First-principles data

Compound; Case; Theory; Remark; Result
sulfur at the Σ9 (221)[11̄0] symmetric tilt grain boundary in bcc molybdenum; Γ = 1/0.89 atoms/nm²; PBEsol; the same calculation in r2SCAN missed its lab check; solute segregation energy to the lowest-energy site from a substitutional site in bulk Mo (negative if bound) -2.39 eV
Ag at the coincidence interface of Mo(001) with TiN(001); substituting on the most open Mo site, one solute atom per 0.79 nm², matched at 8:9 surface cells, rotated by 45°, TiN strained by -0.7% and -0.7%; r2SCAN; "not checked against measurements; an idealized interface, with no sites tried inside the TiN"; solute binding energy relative to a substitutional site in bulk Mo, negative if bound -0.68 eV